First-principles data

crystal, symmetry, method, ΔE_mix vs. P1 PdSi₃P₂ and P1 PdGe₃P₂ [meV per atom]
Pd₂Si₅GeP₄, No. 1, DFT (PBEsol), 11.57